formula, system, functional, remark, lower bound on the transition state's imaginary frequency [cm-1]
(101) surface of α-cristobalite SiO2 with a single-silanol density of 4.9 nm⁻², "etch step (*NH)(*O)2SiF + HCl(g) → (*NH)(*O)SiClF + *OH (HCl breaking the Si-O back bond; NH in place of one of the site's O neighbours), A_cell = 1.63 nm²", r2SCAN+rVV10, so low a frequency is only rough, 103